DFT results

compound	space group	case	theory	remark	result	measured
Ba3Bi2Pd(101) surface	Pnma, #62	-	r2SCAN+rVV10	-	electron work function 2.26 eV	-
AlGeSe3	P-31m, #162	-	r2SCAN+rVV10	-	total magnetic moment per atom 0.00 μB/atom	-
BaCe2EuO6	Pmn2_1, #31	-	hybrid DFT (HSE06)	-	calculated energy gap 1.45 eV	-
Fe2Ge2Th(103) surface	I4/mmm, #139	spin-paired calculation	DFT (r2SCAN)	-	electron work function 4.28 eV	-
Ag2Ba3S4	C2/c, #15	-	DFT (r2SCAN)	-	total magnetic moment per atom 0.00 μB/atom	-
HgZr(100) surface	P4/mmm, #123	-	DFT (r2SCAN)	-	surface energy σ 1.56 J/m2	-
Ba2CuO4Sc	P4/mmm, #123	-	derived from HSE06, and from the study of self-trapping (r2SCAN+rVV10, with the carrier's self-interaction removed), with any spin-orbit correction	-	calculated band gap (including any spin-orbit correction) minus the self-trapped hole level depth 2.23 eV	-
Ag2Al7BiGa2S16	C2, #5	-	hybrid DFT (HSE06)	-	calculated direct band gap 2.33 eV; calculated E_gap with SO coupling 1.45 eV; calculated density 3.30 g/cm^3; ΔE vs. competing phases 70 meV per atom	-
HfTi3N4	Cmmm	-	DFT (PBEsol)	-	bulk modulus 290 GPa	-
MgIn2Te4	I-4	-	the study of doping limits (r2SCAN+rVV10, against HSE06's band edges)	-	depth of the n-type pinning level below the bottom of the conduction band 0.44 eV; p-type doping limit above the VBM 0.80 eV; larger of the n-type and p-type doping limits 0.80 eV	-
Co2RuSn3	Pmma, #51	-	DFT (r2SCAN)	-	shear elastic modulus 66 GPa; Young's modulus of elasticity 168 GPa	-
Zn4Te3Se	P-43m	interstitial Al	r2SCAN+rVV10, against HSE06's band edges	-	deepest defect level measured from the nearest band edge 0.77 eV	-
BaGe4O9	P321, #150	-	DFT (r2SCAN)	or more	largest principal effective mass of holes 50 m₀	-
HgNZr2	P6_3/mmc, #194	-	DFT (r2SCAN)	-	calculated density 9.54 g/cm^3; ΔE vs. competing phases -32 meV per atom; atomization energy per atom 5.30 eV/atom; N(EF) 0.34 per eV per atom	-
AgIn3Sb2Te2	P-4m2	(100) surface	DFT (r2SCAN)	-	r2SCAN-calculated energy of nondissociative adsorption of H2 -0.05 eV	-
AlN3SiSr	P2_1, #4	-	a calculation of Ce³⁺'s light (r2SCAN+U ΔSCF and a learned potential's force constants)	-	bandwidth of each component of the Ce³⁺ emission doublet at 300 K 238 meV	-
Zr5SiSb2	I4/mcm	-	r2SCAN+rVV10	-	shear elastic modulus 67 GPa; Young's modulus of elasticity 171 GPa	-
RbS2Sb	P-1, #2	-	r2SCAN+rVV10	-	heat of formation -0.87 eV/atom	-
Al4Cr	Cm, #8	-	DFT (r2SCAN)	-	mean formation energy of a set of vacancies 0.92 eV	-
rock-salt LaP	Fm-3m	-	DFT (r2SCAN)	-	calculated density 5.04 g/cm^3; ΔE vs. competing phases -235 meV per atom; atomization energy per atom 5.48 eV/atom	density 5.22 g/cm³, cohesive energy 1050 kJ/mol (heats of formation)
BaClO2Sb	Cmcm, #63	-	r2SCAN+rVV10, averaged at 300 K	-	average effective mass of holes 3.12 m₀	-
O4WZn2(010) surface	C2/c, #15	-	DFT (r2SCAN)	-	surface energy σ 0.29 J/m2	-
antiperovskite Fe3NPd	-	-	DFT (r2SCAN)	-	heat of formation -0.15 eV/atom	-
Zr5Ge3	P63/mcm	-	a learned potential, on slabs that it relaxed and DFT didn't	-	weighted surface energy ⟨γ⟩ from the Wulff construction (slabs optimised with an ML potential, not with DFT) 2.10 J/m2; relative area of the predominant {hkl} family on the equilibrium crystal shape (ECS), from MLIP-optimized slabs without DFT reoptimization 31 %; flatness of the equilibrium crystal shape from slabs relaxed with a machine-learning potential rather than DFT 1.12; Wulff shape elongation (MLIP-relaxed slabs, no DFT relaxation) 1; sphericity of the equilibrium crystal shape from slabs relaxed with a machine-learning potential rather than DFT 0.97	-